Computed values

With B3LYP-D4/C-PCM with no outer waters, we obtain for aqueous [Al(C2H5O7P2)(H2O)4] (octahedral, singlet, ligand bound by 2 phosphoryl O, protonated at alcohol O and phosphoryl O; ligand, in any protonation state: 1-hydroxyethane-1,1-diphosphonate) a shortest bond length from Al to the ligand's phosphoryl O of 1.831 Å, a longest bond length from Al to the ligand's phosphoryl O of 1.863 Å, a r_min(Al–O_water) of 1.922 Å and a length of the longest aluminum–water bond of 1.954 Å.